- LiRhSe₂ in R-3m, rhombohedral: DFT (r2SCAN) ρ 6.068 g/cm^3, mean nearest-neighbor separation 2.579 angstrom, cell parameter a 3.727 angstrom, lattice parameter c 18.27 angstrom, Li-site bond length averaged over the 6 nearest neighbours 2.769 angstrom
- Sb₄N₆Se in Pnnm, orthorhombic, at 2 GPa: SevenNet-l3i5 (machine-learned potential) mean atomic volume 15.6 Å³/atom